ZnTiSiO5 (Cc), In substituting for Zn, 1 in 4 by WC => net spin magnetic moment per cell 0.996 Bohr magnetons, maximum spin magnetic moment on a single atom 0.642 Bohr magnetons
Al2TaNbO8 (Cm), neutral helium interstitial defect, 36-atom cell, from the pure elements by MACE-MPA-0 (machine-learned potential) => E_f 0.22 eV